Simulation summary

- Ti2ZrS2Se4 in C2: rVV10 formation energy from the elements -1.27 eV atom⁻¹
- AlAgTa in P4/nmm: BLYP (remark: doubtful: it includes the strain energy of another functional's geometry) formation energy from the elements -0.06 eV atom⁻¹
- W2Re in Cmmm: OFR2 (remark: doubtful: it includes the strain energy of another functional's geometry) formation energy from the elements 0.05 eV atom⁻¹
- Pd3CaSr2Si6 in C2/m: optB86b-vdW (remark: doubtful: it includes the strain energy of another functional's geometry) formation energy from the elements -0.59 eV atom⁻¹
- P2Se3 in P-3m1: HSE06+D3(BJ) formation energy from the elements 0.09 eV atom⁻¹
- KBC in P-6m2: r2SCAN formation energy from the elements 0.12 eV atom⁻¹
- Ag3AsO4 in P-43n: TPSS formation energy from the elements -0.57 eV atom⁻¹; vs observed: formation enthalpy = -634 kJ/mol (cubic, 298 K)
- SnPb3Se4 in P4/mmm: PBEsol formation energy from the elements -0.51 eV atom⁻¹
- AlNaPo2 in I4/mcm: PBEsol formation energy from the elements -0.44 eV atom⁻¹
- CdTlAs3O6 in R3: MACE-MPA-0 (machine-learned potential) formation energy from the elements -1.23 eV atom⁻¹
- AlAuZr in P-6m2: MACE-MPA-0 (machine-learned potential) formation energy from the elements -0.61 eV atom⁻¹
- AgAuBr6 in R-3: PET-MAD-S 1.6 (machine-learned potential) formation energy from the elements -0.26 eV atom⁻¹
- Cu5Rh in Cmmm: r²SCAN+SOC formation energy from the elements 0.01 eV atom⁻¹
- CdHg4Se2Te3 in Imm2: PBEsol formation energy from the elements -0.22 eV atom⁻¹
- AgLaBaS3 in Cmcm: SevenNet-l3i5 (machine-learned potential) formation energy from the elements -1.70 eV atom⁻¹
- Mg2SrH6 in P4/mmm: HSE06 formation energy from the elements -0.37 eV atom⁻¹